Computed values

At the PBEsol level, AlLiCs2Cl6 in Fm-3m (pressurized to 1.5 GPa) (remark: doubtful: two programs disagree under PBEsol) shows a static ε_r of 10.

At the r²SCAN+rVV10 level, Ca2Mg2AsSe2Cl in Imm2 shows an E_f of -1.7 eV per atom.